{"formula": "m-zirconia", "case": "F at an interstitial site complexed with a Nb substitutional on Zr, charge +1, spin 1/2, about C1 symmetry, nucleus: F with 2 O at 2.11 to 2.36 Å and 3 Zr at 2.25 to 2.44 Å, part of the defect, 2.11 Å from the atom with the most spin", "xc": "r2SCAN on HSE06 geometries", "remark": "a lower, rearranged state exists; in a test radical the isotropic part was over 25% off the all-electron value", "isotropic ¹⁹F hyperfine coupling a [MHz]": 322, "axial ¹⁹F hyperfine coupling b (A∥ = a + 2b) [MHz]": 183}
{"formula": "alpha-Al2O3", "sg": "R-3c", "case": "F on O's site next to La on Al's site, charge 0, spin 1/2, about C1 symmetry, nucleus: F with 1 Al at 1.75 Å and 1 La at 2.22 Å, part of the defect, 2.72 Å from the atom with the most spin", "xc": "DD-PBE0 on HSE06 geometries", "remark": "this charge is never the stable one", "isotropic ¹⁹F hyperfine coupling a [MHz]": 604, "axial ¹⁹F hyperfine coupling b (A∥ = a + 2b) [MHz]": 109, "net spin on the atom (in its Voronoi cell) [electrons]": 0.127}